Within PBE+D3(BJ), a 2D form of WSSe (space group R3m, #160) (4-layer-thick film) is found to have an average nearest-neighbour interatomic distance of 2.453 Å, a thickness between the outermost atoms of 21.87 Å and an average layer spacing d_avg of 6.202 Å.